r2SCAN, static, by perturbation theory run on In3Zn2Li2P5 (#119) finished: powder-averaged static SHG coefficient = 64.25 pm/V, maximum co-polarised NLO coefficient d in the static limit = 87.78 pm/V
r2SCAN, static, by perturbation theory run on GaNaGeSe4 (#82) finished: powder-averaged static SHG coefficient = 17.30 pm/V, maximum co-polarised NLO coefficient d in the static limit = 23.64 pm/V